Calculated properties

compound	symmetry	theory	calculated absorption onset relative to the band gap [eV]	direct absorption onset at α = 10 μm⁻¹ [eV]	absorption coefficient at 589 nm from direct transitions [per μm]	η_max of an ideal 0.5 μm thick solar cell (direct transitions only) [%]
ordered Ba0.5Sr0.5Si2	#62	r²SCAN shifted to the HSE06 gap	0.13	1.75	19	29.1